Computed values

Crystal	Space group	System	Method	Remark	Result
an O vacancy with added H near the interface of amorphous SiO2 on amorphous InGaZnO4 (model 2)	-	0.5 Å into the amorphous InGaZnO4 from interface 2	DFT (r2SCAN)	one site in one model; the glass itself may hold the carrier; the passivant doesn't stay bonded at the defect; includes a wider rearrangement of the stack; the same calculation in HSE06 missed its lab check	transition level above valence band of amorphous InGaZnO4 (+3/+1) 1.39 eV
interstitial H2O (molecular or as 2 OH) in a-In-Ga-Zn-O with In:Ga:Zn = 3:1:2	-	at a site beside a void where it rests at charge 0 as two hydroxyls, with O bonded to Ga at 2.10 Å, In at 2.31 Å, In at 2.42 Å, and O bonded to Ga at 1.93 Å, In at 2.12 Å, Zn at 2.40 Å	HSE06 (relaxed in HSE06)	a learned potential made the glass; not checked against measurements, and a related check on crystals missed; one site in one model; includes a lasting rearrangement of the glass	energy as two hydroxyls less that as the whole molecule -0.82 eV
gaseous RuF3	-	-	PBE0-D3(BJ)	-	shortest Ru-F distance (centre to ligand) 1.842 Å; longest Ru-F distance (centre to ligand) 1.857 Å; intrinsic atomic orbital charge on the central Ru 1.57 e; Bader charge on the central Ru 1.77 e
the gas-phase dissociative ionization e⁻ + Ta(NMe2)3 → Ta(NMe2)2 + NMe2⁺ + 2 e⁻	-	-	PBE0-D3(BJ)//ωB97X-D3(BJ)	not checked against measurements; a ground state's spin is unsure; the ion is taken intact, though it has a lower isomer	thermochemical threshold energy at 0 K 12.33 eV
amorphous In-Ga-Zn oxide (In:Ga:Zn = 2:2:1)	-	Zn atom (bonded to 4 O at 1.93 to 2.05 Å), defect-free, quenched sample 5	HSE06 on r2SCAN geometries	such values missed their lab check; a learned potential made the glass	quadrupole coupling C_Q of ⁶⁷Zn -11.7 MHz
a-InGaZnO4 (cooling rate 3 K/ps)	-	O atom (bonded to 2 In, 1 Ga and 1 Zn; 3.90 Å from the defect) at an O vacancy (charge +2; the missing O was bonded to 2 In and 2 Ga; nearest metals Ga at 2.0 Å, Ga at 2.3 Å, In at 2.5 Å, In at 2.5 Å and Ga at 3.0 Å)	LAK on r2SCAN geometries	such values missed their lab check; a learned potential made the glass	quadrupole coupling C_Q of ¹⁷O -3.27 MHz
the reaction SiF2CH3* → CH3* + SiF2* on Si-terminated Mo5Si3(110)	-	-	optB88-vdW//rev-vdW-DF2	the same calculation in rev-vdW-DF2 missed its lab check	activation barrier from the adsorbed reactant 1.19 eV
monoclinic ZrO2	P21/c	N migration by the vacancy mechanism, path: the lowest for long-range travel within one plane, on O's site, paired with a vacancy of O, charge +1	DFT (r2SCAN)	a rival form or path lies close; not checked against measurements	migration barrier at a hydrostatic volume change of -1.5% 2.047 eV; migration barrier at a hydrostatic volume change of +1.5% 2.147 eV; migration barrier at -2% biaxial strain in the (001) plane 2.174 eV; migration barrier at +2% biaxial strain in the (001) plane 1.996 eV; migration barrier at -1% strain under uniaxial stress along [100] 2.099 eV; migration barrier at +1% strain under uniaxial stress along [100] 2.110 eV
baddeleyite-type hafnium oxide	-	ruthenium incorporated on the hafnium sublattice (Ru_Hf), spin state with total moment 1 μB for defect charge -1 and 0 μB for defect charge -2	DFT (r2SCAN)	such values missed their lab check	relaxation energy (charge -1, from the geometry of charge -2) 0.91 eV; Huang Rhys factor (charge -1, from the geometry of charge -2) 23; effective phonon energy (charge -1, along the -1/-2 configuration coordinate) 33 meV; relaxation energy (charge -2, from the geometry of charge -1) 0.84 eV; Huang Rhys factor (charge -2, from the geometry of charge -1) 22; effective phonon energy (charge -2, along the -1/-2 configuration coordinate) 30 meV
single gas-phase pair of neutral As and Cd atoms	-	lowest-energy state found, separate α and β spatial orbitals	scalar-relativistic r2SCAN	-	net number of unpaired spins (0.8 Å apart) 1; net number of unpaired spins (0.9 Å apart) 1; net number of unpaired spins (1 Å apart) 1; net number of unpaired spins (1.1 Å apart) 1; net number of unpaired spins (1.2 Å apart) 1; net number of unpaired spins (1.3 Å apart) 1
GaN(10-10), with one F on each top Ga and one H on each top N	-	band of the N-H stretch of hydrogen-bonded NH bonded to three Ga (6 modes per cell), 1.0 nm² cell	DFT (PBEsol)	-	mean length of the stretching bonds 1.039 Å
SiOCH model surface of methylated a-SiO2 (2.8 Si-CH3/nm², 1.4 OH/nm²)	-	reaction [C2H3O2]* + Ru(EtCp)(dmpd) → dmpd* + [C2H3O2]Ru(EtCp) (Ru(EtCp)(dmpd) = (2,4-dimethylpentadienyl)(ethylcyclopentadienyl)ruthenium) at a full inhibitor layer of acetic acid (bound by AcOH + OH* → C2H3O2* + H2O; 0.7 per nm²), surface cell area 1.45 nm²	ωB97M-V//r2SCAN+rVV10	not checked against measurements; one patch of a glass that a learned potential made; the slab may have a lower form	reaction energy (from the separated reactants to the adsorbed products) 0.65 eV; reaction energy (from the separated reactants to the separated products) 1.98 eV
amorphous TiO2 with 4.1 OH per nm²	-	reaction O-H* + Ru(dmbd)(CO)3 → O-Ru(CO)3(dmbd·H)* (Ru(dmbd)(CO)3 = tricarbonyl(2,3-dimethylbutadiene)ruthenium), 1.46 nm² cell	ωB97M-V//r2SCAN+rVV10	r2SCAN+rVV10 missed its lab check on barriers; a lower path may exist; one patch of a glass that a learned potential made	transition-state energy (relative to the separated reactants) -0.13 eV
polar orthorhombic Hf0.5Zr0.5O2 (space group 29) with a cation-site Ti fraction of 6.25%	-	in-plane cell vectors of the polar phase's (111) plane scaled by 0% biaxial strain, own orientation of lowest energy, one special quasi-random Hf15Zr15Ti2O64 cell	r2SCAN+rVV10	-	mean Bader charge of Ti 2.36 e; mean Bader charge of Hf 2.73 e; mean Bader charge of Zr 2.69 e; mean Bader charge of O -1.34 e
AlH2(N(CH3)2) adsorbed on Al-terminated RuAl(100)	-	-	rev-vdW-DF2	this method missed its lab check on binding energies	harmonic free energy of adsorption at 10 Pa (200 °C) -1.28 eV; harmonic free energy of adsorption at 10 Pa (300 °C) -0.99 eV; harmonic free energy of adsorption at 10 Pa (400 °C) -0.71 eV
hydroxylated α-Al2O3(0001), with 15.3 bridging OH per nm²	-	band of the O-H stretch of hydrogen-bonded OH bonded to two Al and Hf (the lower in wavenumber of 2 such; one mode per cell) at the reacting site after the step O-HfCl3* + H2O → O-HfCl2(OH)* + HCl (earlier: HfCl4 binds at O-H and loses Cl as HCl), 1.4 nm² cell	r2SCAN+rVV10	not checked against measurements; the product may have lower forms	infrared intensity (per cell, field normal to the surface) 4.5 km/mol